B1 P2 Rb3 (C2/c, #15) by TASK → calculated band gap 3.21 eV
Cu1 O6 V2 (P-1, #2) by r2SCANh → calculated band gap 2.77 eV
Ba2 I1 In1 O3 (P4/nmm, #129) by r2SCAN → calculated band gap 2.34 eV
perovskite Mn2CrSbO6 by r2SCAN → calculated band gap 1.84 eV
As3 In5 S3 (Pmm2, #25) by HSEsol → calculated band gap 0.97 eV
Be1 Te2 Zn1 (I-42d, #122) by HSE06 → calculated band gap 2.80 eV
In1 S6 Y3 (Pnnm, #58) by HSE06 → calculated band gap 1.86 eV
ordered BeTe0.6Se0.4 (C2, #5) by HSE06 → calculated band gap 2.86 eV